half-Heusler YPtBi, Ag substituting for Pt, 1 out of 8 by PBEsol (remark: doubtful) → substitutional energy 1.91 eV
hexagonal ordered Ta0.5Nb0.5N in P-6m2, O substituting for N, 1 out of 24 by PBEsol → substitutional energy -0.49 eV